Crystal & Space group & System & Method & Solution energy of Si on the N site [eV] & E_sol(Si_N) at the solubility limit [eV] & Change in supercell volume on replacing one nitrogen atom with silicon [Å3] \\
\hline
NNb3 & Pnma & dilute Si dopant & r2SCAN & 1.72 & 3.69 & 11.6 \\
MoN2Y & Pnma & dilute Si dopant & r2SCAN & 3.47 & 4.85 & 13.1 \\
epsilon-tantalum mononitride & P-62m & dilute Si dopant & PBEsol & 4.23 & 5.02 & 12.7 \\
N5Ti8 & P-4m2 & dilute Si dopant & r2SCAN & 1.94 & 3.66 & 15.9 \\